formula & symmetry & method & remark & formation energy [eV atom⁻¹] \\
\hline
GaNi$_2$Nb & No. 123 & DFT (PBEsol) & - & -0.3 \\
Mo$_5$Er & No. 123 & DFT (PBEsol) & - & 0.1 \\
Ga$_2$Cd$_2$O$_5$ & No. 160 & DFT-LDA & doubtful: it includes the strain energy of another functional's geometry & -1.7 \\
InScMgCa & No. 216 & PET-OMAD-S (machine-learned potential) & - & -0.3 \\
Ga$_3$InP$_2$Sb$_2$ & No. 6 & r2SCAN meta-GGA & - & -0.2 \\
Ta4WV & P4/mmm & HSE06 hybrid DFT & - & 0.0 \\
CaLaCd2Si2 & Imm2 & AM05 & doubtful: it relaxed to a cell whose proportions differ from the given one's by over 8% & -0.4 \\
Rh$_3$Ir & No. 221 & AM05 & - & 0.0 \\